## CaK4I6 (No. 167)
r²SCAN+rVV10 results
ΔH_f: -1.73 eV atom⁻¹

## VNaF6 (No. 148)
r²SCAN results
ΔH_f: -3.03 eV atom⁻¹

## NiS2 (P-3m1)
r²SCAN results
ΔH_f: -0.32 eV atom⁻¹
observed: NiS2 (Pa-3): formation enthalpy = -130 kJ/mol, or -0.46 eV/atom

## SnGeO2 (No. 7)
vdW-DF3-opt2 results
ΔH_f: -1.36 eV atom⁻¹